First-principles data

laitakarite (Bi4Se3) (space group R-3m) / r2SCAN+rVV10 / E_form -0.31 eV/atom
CaO3 (space group Aea2) / HSE06 / E_form -1.40 eV/atom
MgRu2P (space group #63), spin-restricted / r2SCAN / E_form -0.48 eV/atom
MgMo2O4 (space group #216) / HSE06 / E_form -1.97 eV/atom